{"compound": "HgAl2Se4", "space_group": "Fd-3m", "method": "HSE06", "calculated least direct gap [eV]": 1.42, "calculated band gap with spin-orbit coupling [eV]": 1.28, "density [g/cm³]": 5.90, "energy above competing phases [meV/atom]": 41, "observed": "density 6.06 g/cm³ (spinel, metastable high-pressure phase, X-ray density)"}
{"compound": "Cs2Ba(TeO3)2", "space_group": "R-3m", "method": "HSE06", "calculated least direct gap [eV]": 4.80}
{"compound": "SnAs2Se4", "space_group": "R-3m", "method": "HSE06", "calculated least direct gap [eV]": 0.71}
{"compound": "HgTaF6", "space_group": "C2/m", "method": "HSE06", "calculated least direct gap [eV]": 5.03, "calculated band gap with spin-orbit coupling [eV]": 4.99, "density [g/cm³]": 4.78, "energy above competing phases [meV/atom]": -16}